Calculated properties

According to PBEsol on HSE06 geometries, the Fe(C) defect in diamond (C) (charge +1, spin 1/2, about D2d symmetry, nucleus: C with 4 C at 1.54 to 1.55 Å, 2.96 Å from the atom with the most spin, mean of 12 alike) (remark: not a gapped ground state in this method) has an isotropic ¹³C hyperfine coupling constant of -0.83 MHz, a ¹³C anisotropic hyperfine parameter b (A∥ = a + 2b) of 0.61 MHz and a net unpaired spin inside the atomic Voronoi polyhedron of 0.001 electrons.
According to RPBE, a regular Hf-O bond near the interface of HfSiO4 on Si(001) (1.4 Å into the amorphous HfSiO4 from interface 1, the upper (001) face of Si against HfSiO4, total charge 0, reaction: Hf-O + H2 → Hf-H + H-O) (remark: one path at one site in one model; not checked against measurements) has an E_a (forward) of 2.66 eV, a barrier height for the reverse reaction of 0.23 eV and an energy change of the reaction (products minus reactants) of 2.44 eV.